Calculated properties

The band of the N-H stretch of weakly hydrogen-bonded NH bonded to two Si (one mode per cell) at the reacting site after the step N-HfCl3* + N2H4 → N-HfCl2(NHNH2)* + HCl (earlier: HfCl4 binds at N-H and loses Cl as HCl) on NH2/NH-terminated β-Si3N4(0001) (6.0 NH2 nm⁻², 6.0 NH nm⁻²) (simulation cell of 1.5 nm²) was studied in GGA-PBEsol (remark: not checked against measurements; the product may have lower forms; rough, from few k-points), where its IR band intensity per simulation cell (sum over both field directions parallel to the surface) equals 84 km/mol.
Within r²SCAN+rVV10, the band of the rock of CH3 bonded to C (mixed with the C-C stretch of CH3 bonded to C; 2 modes per cell) at the reacting site before the step O-Ru(EtCp)* + N2H4 → O-Ru(NHNH2)* + EtCpH (earlier: Ru(EtCp)(dmpd) binds at O-H and loses dmpd as Hdmpd; dmpd = 2,4-dimethylpentadienyl) on SiO2(101) (α-cristobalite, 4.9 single silanols/nm²) (simulation cell of 1.6 nm²) (remark: not checked against measurements) is found to have an out-of-plane IR intensity per cell of 1.8 km/mol.
Within r²SCAN+rVV10, the band of the Si-H stretch of SiH bonded to three Si (one mode per cell) at the reacting site after the step Cl* + H* → HCl(g) (at two top atoms that face each other across a trough (Ge-Cl and Ge-H)) on otherwise hydrogen-terminated Si(110) surface (simulation cell of 1.3 nm²) (remark: not checked against measurements; the product may have lower forms) is found to have an out-of-plane IR intensity per cell of 9.2 km/mol.
Within r²SCAN+rVV10, the band of the symmetric Mo-C stretch of CH3 bonded to three Mo (one mode per cell) at the reacting site before the step Me* + H* → CH4 (earlier: CH4 dissociates at a bond to H) on bare Mo(110) (1.1 nm² cell) (remark: not checked against measurements) is found to have an out-of-plane IR intensity per cell of 0.1 km/mol.
Within GGA-PBEsol, the band of the O-H stretch of hydrogen-bonded OH bonded to Ga and In (one mode per cell) at the reacting site after the step O-H* + TiCl4 → O-TiCl3* + HCl on amorphous InGaZnO4 surface with 6.9 OH groups per nm² (simulation cell of 1.2 nm²) (remark: not checked against measurements; one small patch, and a learned potential made the glass; the product may have lower forms) is found to have an out-of-plane IR intensity per cell of 44 km/mol.
The band of the rock of CH3 bonded to N (mixed with the antisymmetric deformation of CH3 bonded to N; the highest in wavenumber of 3 such; 4 modes per cell) at the reacting site after the step Ti(NMe2)4 → Ti(NMe2)3* + NMe2* on clean Ru(0001) (simulation cell of 1.0 nm²) was studied in rev-vdW-DF2 (remark: not checked against measurements; the product may have lower forms), where its out-of-plane IR intensity per cell equals 8.0 km/mol.